Simulation summary

With r²SCAN, we obtain for TiTa$_{2}$V$_{2}$C$_{4}$As in P6$_{3}$/mmc a theoretical density of 9.39 g/cm^3, an E$_{compound}$ − E$_{competing}$ phases of 5 meV/atom, a cohesive energy (E$_{coh}$) of 7.08 eV per atom and an electronic DOS g(E$_{F}$) of 0.26 per eV per atom.

Calculations on Ag$_{3}$HgGaTe$_{4}$ in P$\bar{4}$3m with r²SCAN+rVV10 yield a theoretical density of 6.94 g/cm^3, an E$_{compound}$ − E$_{competing}$ phases of 169 meV/atom, a cohesive energy (E$_{coh}$) of 2.62 eV per atom and an electronic DOS g(E$_{F}$) of 0.59 per eV per atom.

Calculations on Cu$_{3}$O$_{4}$ in P2$_{1}$/c with r²SCAN+U yield a theoretical density of 6.01 g/cm^3 and an E$_{compound}$ − E$_{competing}$ phases of 79 meV/atom.

With r²SCAN+rVV10, we obtain for GeTaWS$_{7}$ in P1 a theoretical density of 5.15 g/cm^3, an E$_{compound}$ − E$_{competing}$ phases of 59 meV/atom, a cohesive energy (E$_{coh}$) of 4.95 eV per atom and an electronic DOS g(E$_{F}$) of 0.22 per eV per atom.

With r²SCAN, we obtain for La$_{2}$Mg$_{3}$Ge$_{3}$ in Pbam a theoretical density of 4.81 g/cm^3, an E$_{compound}$ − E$_{competing}$ phases of 61 meV/atom, a cohesive energy (E$_{coh}$) of 3.72 eV per atom and an electronic DOS g(E$_{F}$) of 0.07 per eV per atom.

Calculations on Mn$_{2}$WO$_{5}$ in P$\bar{1}$ with r²SCAN+U yield a theoretical density of 6.68 g/cm^3 and an E$_{compound}$ − E$_{competing}$ phases of 30 meV/atom.

Calculations on Cu$_{2}$FeAlO$_{5}$ in P2/c with r²SCAN+U yield a theoretical density of 5.44 g/cm^3 and an E$_{compound}$ − E$_{competing}$ phases of 45 meV/atom.

With r²SCAN, we obtain for Zr18Ti5Mo3Co2 in P-6m2 a theoretical density of 6.60 g/cm^3, an E$_{compound}$ − E$_{competing}$ phases of 60 meV/atom, a cohesive energy (E$_{coh}$) of 5.46 eV per atom and an electronic DOS g(E$_{F}$) of 1.14 per eV per atom.

Calculations on Co$_{2}$Pd$_{2}$Zn$_{3}$ in I4/mmm with r²SCAN yield a theoretical density of 9.60 g/cm^3, an E$_{compound}$ − E$_{competing}$ phases of 36 meV/atom, a cohesive energy (E$_{coh}$) of 3.48 eV per atom and an electronic DOS g(E$_{F}$) of 0.40 per eV per atom.

Calculations on LuCu$_{2}$O$_{4}$ in I4$_{1}$/a with r²SCAN+U yield a theoretical density of 8.23 g/cm^3 and an E$_{compound}$ − E$_{competing}$ phases of -34 meV/atom.

With r²SCAN, we obtain for BaCu$_{4}$O$_{5}$ in I4/mmm a theoretical density of 5.46 g/cm^3, an E$_{compound}$ − E$_{competing}$ phases of 235 meV/atom, a cohesive energy (E$_{coh}$) of 4.16 eV per atom and an electronic DOS g(E$_{F}$) of 0.29 per eV per atom.

With r²SCAN, we obtain for Mn$_{2}$Ni$_{3}$Si$_{3}$ in Pbam a theoretical density of 6.76 g/cm^3, an E$_{compound}$ − E$_{competing}$ phases of 169 meV/atom, a cohesive energy (E$_{coh}$) of 4.65 eV per atom and an electronic DOS g(E$_{F}$) of 0.44 per eV per atom.

Calculations on Zn2RhIr3S8 in P-43m with r²SCAN yield a theoretical density of 7.12 g/cm^3, an E$_{compound}$ − E$_{competing}$ phases of 4 meV/atom and a cohesive energy (E$_{coh}$) of 4.47 eV per atom.

Calculations on MoSi$_{3}$ in Pmma with r²SCAN yield a theoretical density of 4.82 g/cm^3, an E$_{compound}$ − E$_{competing}$ phases of 95 meV/atom, a cohesive energy (E$_{coh}$) of 5.17 eV per atom and an electronic DOS g(E$_{F}$) of 0.19 per eV per atom.

Calculations on TaSi in C2/m with r²SCAN yield a theoretical density of 11.27 g/cm^3, an E$_{compound}$ − E$_{competing}$ phases of 129 meV/atom, a cohesive energy (E$_{coh}$) of 6.76 eV per atom and an electronic DOS g(E$_{F}$) of 0.26 per eV per atom.

With r²SCAN, we obtain for Hf$_{2}$SiO$_{6}$ in C2/c a theoretical density of 7.56 g/cm^3, an E$_{compound}$ − E$_{competing}$ phases of 52 meV/atom and a cohesive energy (E$_{coh}$) of 7.34 eV per atom.

With r²SCAN, we obtain for AgZrO$_{3}$ in Pc a theoretical density of 6.42 g/cm^3, an E$_{compound}$ − E$_{competing}$ phases of 47 meV/atom, a cohesive energy (E$_{coh}$) of 5.68 eV per atom and an electronic DOS g(E$_{F}$) of 0.14 per eV per atom.

Calculations on Cs$_{5}$CuGe$_{2}$S$_{8}$ in Immm with r²SCAN yield a theoretical density of 3.23 g/cm^3, an E$_{compound}$ − E$_{competing}$ phases of 54 meV/atom and a cohesive energy (E$_{coh}$) of 3.42 eV per atom.

With r²SCAN, we obtain for Ga$_{4}$Ge$_{3}$ in P$\bar{4}$m2 a theoretical density of 5.83 g/cm^3, an E$_{compound}$ − E$_{competing}$ phases of 82 meV/atom, a cohesive energy (E$_{coh}$) of 3.20 eV per atom and an electronic DOS g(E$_{F}$) of 0.22 per eV per atom.

Calculations on CoPd$_{5}$ZnS$_{2}$ in I$\bar{4}$m2 with GGA-PBEsol yield a theoretical density of 9.12 g/cm^3, an E$_{compound}$ − E$_{competing}$ phases of 67 meV/atom and an electronic DOS g(E$_{F}$) of 0.66 per eV per atom.

Calculations on BeMn$_{2}$TeF$_{4}$ in P$\bar{4}$ with r²SCAN+U yield a theoretical density of 3.18 g/cm^3 and an E$_{compound}$ − E$_{competing}$ phases of 118 meV/atom.

With r²SCAN+rVV10, we obtain for Cu$_{2}$VS$_{2}$ in C2/m a theoretical density of 5.52 g/cm^3, an E$_{compound}$ − E$_{competing}$ phases of 84 meV/atom, a cohesive energy (E$_{coh}$) of 4.53 eV per atom and an electronic DOS g(E$_{F}$) of 0.33 per eV per atom.

With r²SCAN+rVV10, we obtain for Ni$_{3}$GeS$_{5}$ in P2$_{1}$/m a theoretical density of 4.66 g/cm^3, an E$_{compound}$ − E$_{competing}$ phases of 7 meV/atom and a cohesive energy (E$_{coh}$) of 4.27 eV per atom.

Calculations on InAlSe$_{2}$ in I4/mcm with r²SCAN+rVV10 yield a theoretical density of 4.96 g/cm^3, a cohesive energy (E$_{coh}$) of 3.78 eV per atom and an electronic DOS g(E$_{F}$) of 0.053 per eV per atom.